DFT results

[r²SCAN] AlPtRuSc [F4̄3m, #216]: density = 10.13 g/cm^3, cohesive energy (E_coh) = 5.93 eV/atom, DOS at the Fermi level = 0.081 per eV per atom
[r²SCAN] SnYLi [P6₃mc, #186]: density = 5.11 g/cm^3, cohesive energy (E_coh) = 3.75 eV/atom, DOS at the Fermi level = 0.182 per eV per atom
[r2SCAN+rVV10] Rh₂MnTeSe₃ [Imm2, #44]: density = 6.87 g/cm^3, energy above the lowest-energy combination of other phases = 56 meV atom⁻¹, cohesive energy (E_coh) = 4.24 eV/atom
[GGA-PBE] LaBN₂ [R3̄m, #166]: density = 4.36 g/cm^3, energy above the lowest-energy combination of other phases = 76 meV atom⁻¹, cohesive energy (E_coh) = 6.53 eV/atom
[r2SCAN+D4] Hg₃AsSe₄Br [P6₃mc, #186]: density = 7.10 g/cm^3, energy above the lowest-energy combination of other phases = -6 meV atom⁻¹
[r2SCAN+U] Mo₂Cs₃Br₉ [R3m, #160]: density = 4.37 g/cm^3, energy above the lowest-energy combination of other phases = 8 meV atom⁻¹
[r²SCAN] double perovskite WCaSr₂O₆ [P2₁/c, #14]: density = 5.93 g/cm^3, energy above the lowest-energy combination of other phases = -43 meV atom⁻¹, cohesive energy (E_coh) = 6.13 eV/atom
[r²SCAN] AlZr [R3̄m, #166]: density = 5.14 g/cm^3, energy above the lowest-energy combination of other phases = 0 meV atom⁻¹, cohesive energy (E_coh) = 5.18 eV/atom, DOS at the Fermi level = 0.41 per eV per atom [observed: AlZr (Cmcm): density = 5.02 g/cm³ (X-ray density, Guinier X-ray diffraction)]
[r2SCAN+U] Fe2Cr3O8 [C2/m]: density = 4.56 g/cm^3, energy above the lowest-energy combination of other phases = 35 meV atom⁻¹
[optB86b-vdW] CdPb₂F₆ [I4/mmm, #139]: density = 7.42 g/cm^3, energy above the lowest-energy combination of other phases = 20 meV atom⁻¹
[r2SCAN+U] Mn₂OF₂ [Pna2₁, #33]: density = 4.40 g/cm^3, energy above the lowest-energy combination of other phases = 46 meV atom⁻¹
[r²SCAN] BaBeSi2O6 [P21]: density = 4.09 g/cm^3, cohesive energy (E_coh) = 6.36 eV/atom
[r2SCAN+U] MnCoSr₂O₅ [Ima2, #46]: density = 5.14 g/cm^3, energy above the lowest-energy combination of other phases = 51 meV atom⁻¹
[r2SCAN+rVV10] BiNa₂Cs [Fm3̄m, #225]: density = 4.82 g/cm^3, energy above the lowest-energy combination of other phases = 30 meV atom⁻¹, cohesive energy (E_coh) = 1.88 eV/atom
[r²SCAN] RbMn2Te2 [Fmmm]: density = 5.06 g/cm^3, energy above the lowest-energy combination of other phases = 121 meV atom⁻¹, cohesive energy (E_coh) = 3.07 eV/atom, DOS at the Fermi level = 0.20 per eV per atom
[r2SCAN+U] MoTaO₄ [I4₁md, #109]: density = 7.85 g/cm^3
[r2SCAN+U] SnNiKO₄ [C2, #5]: density = 4.61 g/cm^3, energy above the lowest-energy combination of other phases = 24 meV atom⁻¹
[r²SCAN] SnCuU [P6₃mc, #186]: density = 10.28 g/cm^3, energy above the lowest-energy combination of other phases = -16 meV atom⁻¹, cohesive energy (E_coh) = 4.43 eV/atom, DOS at the Fermi level = 0.25 per eV per atom
[r2SCAN+rVV10] SnY₂Se₅ [C2/c, #15]: density = 5.78 g/cm^3, energy above the lowest-energy combination of other phases = 101 meV atom⁻¹, cohesive energy (E_coh) = 4.64 eV/atom, DOS at the Fermi level = 0.08 per eV per atom
[r²SCAN] CaMg2As2 [P-3m1]: density = 3.40 g/cm^3, energy above the lowest-energy combination of other phases = -107 meV atom⁻¹, cohesive energy (E_coh) = 3.39 eV/atom [observed: density = 3.4 g/cm³ (Al2CaSi2 type, X-ray density)]
[GGA-PBE] Au₂ThNaGe₂ [P3̄m1, #164]: density = 9.87 g/cm^3, energy above the lowest-energy combination of other phases = 23 meV atom⁻¹, cohesive energy (E_coh) = 3.99 eV/atom, DOS at the Fermi level = 0.56 per eV per atom
[r²SCAN] sodium sulfide (Na₂S) [Amm2, #38]: density = 2.05 g/cm^3, energy above the lowest-energy combination of other phases = 40 meV atom⁻¹, cohesive energy (E_coh) = 2.94 eV/atom [observed: Na2S (Fm-3m): cohesive energy = 2.94 eV per atom (heats of formation); Na2S (fluorite, Fm-3m): density = 1.86 g/cm³ (pycnometric)]
[r2SCAN+rVV10] BiTeCl [P63mc]: density = 6.24 g/cm^3, cohesive energy (E_coh) = 2.84 eV/atom
[GGA-PBE] AuLaAs₂ [P4/nmm, #129]: density = 8.88 g/cm^3, energy above the lowest-energy combination of other phases = 18 meV atom⁻¹, cohesive energy (E_coh) = 4.11 eV/atom, DOS at the Fermi level = 0.26 per eV per atom
[r2SCAN+U] MgPt3O6 [Cmmm]: density = 10.46 g/cm^3
[GGA-PBE] lithium trifluoroberyllate (LiBeF₃) [P2₁2₁2₁, #19]: density = 1.99 g/cm^3, energy above the lowest-energy combination of other phases = 25 meV atom⁻¹, cohesive energy (E_coh) = 4.90 eV/atom
[GGA-PBE] Ta₂YC₂ [R3̄m, #166]: density = 10.75 g/cm^3, energy above the lowest-energy combination of other phases = 62 meV atom⁻¹, cohesive energy (E_coh) = 7.71 eV/atom, DOS at the Fermi level = 0.39 per eV per atom
[r2SCAN+U] MnCoLu₄O₈ [P2/m, #10]: density = 9.33 g/cm^3
[r²SCAN] LaSbTeO₆ [P6₃22, #182]: density = 5.90 g/cm^3, energy above the lowest-energy combination of other phases = 156 meV atom⁻¹, cohesive energy (E_coh) = 4.80 eV/atom
[r²SCAN] Cu₂NaP [Cmcm, #63]: density = 4.75 g/cm^3, energy above the lowest-energy combination of other phases = 31 meV atom⁻¹, cohesive energy (E_coh) = 3.35 eV/atom, DOS at the Fermi level = 0.30 per eV per atom
[GGA-PBE] Zn₂CuSc [Fm3̄m, #225]: density = 6.45 g/cm^3, energy above the lowest-energy combination of other phases = 27 meV atom⁻¹, cohesive energy (E_coh) = 2.73 eV/atom, DOS at the Fermi level = 0.41 per eV per atom
[GGA-PBE] YAlHfO5 [C2/c]: density = 5.97 g/cm^3, energy above the lowest-energy combination of other phases = 72 meV atom⁻¹, cohesive energy (E_coh) = 7.01 eV/atom